1. Ag2Sb2MnS6 [C2/m, no. 12]: r2SCAN meta-GGA bulk modulus 56 GPa
2. C2N4O4S3 [C2/c, no. 15], at 4.5 GPa: HSE06+D3(BJ) mean electron effective mass 2.31 m_e
3. Nb4WCr3N4 [Amm2, no. 38]: WC computed band gap 0.00 eV
4. Mg4Hf4Cu3AgZn4 [P-43m, no. 215]: DFT (PBEsol) volume 16.4 Å³/atom
5. Ca2HgO3 [Immm]: HSE06 hybrid DFT volume 13.9 Å³/atom
6. Pb5ZnSeTe5 [P3m1, no. 156]: TASK hole mass (harmonic mean over directions) 0.505 m_e
7. Ge3Pb4C5 [P3m1]: HSE06 hybrid DFT density of states within about 0.4 eV of the Fermi level 0.250 states/eV per atom
8. LuCoGa5 [P4/mmm, no. 123]: DFT (PBEsol) volume 16.2 Å³/atom